Sc2S2Te in Immm, +3% biaxial strain in the (001) plane | DFT-HSE06 | d_max from Te to its first coordination shell 2.926 Å | perpendicular strain ε_⊥ along the (001) normal -2.228 %
tetragonal XeF₂ (xenon difluoride) in I4/mmm, under uniaxial strain of +1.5% in the [001] direction, other dimensions fixed | DD-PBE0 | theoretical band gap 7.32 eV
IrCu4Al5 in P4/mmm | HSEsol | average volume per atom 13.0 Å³ per atom
rhombohedral TiNb₂AlC₃ in R3m | DFT-r2SCAN | DOS near E_F (about ±0.2 eV) 0.628 states/eV per atom
tetragonal CsCo₂Se₂ in I4/mmm | DFT-PBEsol | net magnetization 0.35 μB/atom
tetragonal RhNi₃Pd₂ in P4/mmm | DFT-PBEsol | average volume per atom 12.5 Å³ per atom
Sc8AsP3Se4 in R-3m | DFT-r2SCAN | formation energy from the elements -1.85 eV per atom
Co2Pt3Ni2 in I4mm | DFT-HSE06 (remark: doubtful: the cell isn't fully relaxed) | net magnetization 1.01 μB/atom